Simulation summary

fourth intermediate in the aqueous cleavage of the Ge-N bond of GeF3-NH2 (a cluster model of the oxidised surface of a nitride of Ge) by H2O2 (keeping its O-O bond), 3 further explicit waters, etchant at 1 mol/L, associative path; at this point: adduct; ωB97M-V/SMD//B3LYP-D4; Wiberg bond order (WBO) of the germanium–nitrogen bond to the leaving group: 0.49; partial charge on the central Ge from IAO population analysis: 1.79 e; partial charge on the leaving nitrogen from intrinsic atomic orbital analysis: -0.74 e
fifth transition state in the aqueous cleavage of the Ge-N bond of GeF3-NHGe(OH)3 (a cluster model of the oxidised surface of a nitride of Ge) by HF2⁻, 3 further explicit waters, etchant at 1 mol/L, associative path; at this point: 2 H transfers; ωB97M-V/SMD//B3LYP-D4; Wiberg bond order (WBO) of the germanium–nitrogen bond to the leaving group: 0.48; partial charge on the central Ge from IAO population analysis: 1.82 e; partial charge on the leaving nitrogen from intrinsic atomic orbital analysis: -0.89 e
GeF3-NH2 cluster (model of an oxidised germanium nitride surface) at the second transition state of aqueous Ge-N cleavage by HF, 3 further explicit waters, etchant at 1 mol/L, associative path; at this point: 2 H transfers; ωB97M-V/SMD//B3LYP-D4; Wiberg bond order (WBO) of the germanium–nitrogen bond to the leaving group: 0.80; partial charge on the central Ge from IAO population analysis: 1.87 e; partial charge on the leaving nitrogen from intrinsic atomic orbital analysis: -0.94 e